Calculated properties

Bi1 Ca1 O3 (#14), (10-3) slab / r²SCAN+rVV10 (remark: may be polar) / E_surf 1.0 J m⁻²
Ag2 Pr1 Si2 (#139), (103) slab / DFT (r2SCAN) / E_surf 1.2 J m⁻²